DFT results

compound	case	theory	remark	E_seg (vs. middle of the film, negative = favorable) [eV per Ti]
free-standing (100) slab of polar orthorhombic (Pca21) HfO2 with 6 cation layers	polar axis c, 1×2 cell, bare, doped with 1 Ti for Hf per 51 Å² cell, dopants in the outermost cation layer	LDA on r2SCAN+rVV10 geometries	the same calculation in r2SCAN+rVV10 missed its lab check; the doped film is only metastable with the dopants in the middle	-1.053
a free-standing (101) film of 6 cation layers cut from tetragonal (P42/nmc) ZrO2	indexed on a 3.6 × 3.6 × 5.2 Å cell, bare, doped with 1 Ti for Zr per 45 Å² cell, dopants in the outermost cation layer	r2SCAN+rVV10	this method missed its lab check	-0.004